Crystal; Symmetry; Method; Hole mass (at 8° from c) [m_e]; Hole mass (at 8° from the normal to the bc plane) [m_e]; Hole mass (along b) [m_e]
BaPdO₃; C2/m; r2SCAN; 1.9; 4.1; 7.4